Computed values

* CoPt2 (I4/mmm): DFT (r2SCAN) Vzz at the Pt nucleus 7.23 ×10²¹ V/m², η of the EFG at Pt 0.00
* monoclinic VLaOSe₂ (C2/m): DFT (r2SCAN) average QTAIM atomic volume of La 19.4 Å3, average QTAIM atomic volume of V 10.3 Å3, average QTAIM atomic volume of O 12.8 Å3, average QTAIM atomic volume of Se 27.3 Å3
* orthorhombic Zn₃Pt₄Fe (Pmma): r²SCAN + spin-orbit coupling MCA constant 0.48 MJ/m³, magnetocrystalline energy 0.34 meV per magnetic atom, magnetocrystalline anisotropy field μ₀H_A 3.1 T, magnetic hardness parameter κ 1.99, theoretical (BH)_max 30 kJ/m³
* orthorhombic IrNi₂ (Immm): DFT (r2SCAN) spectral extent of optical hyperbolicity 0.00 eV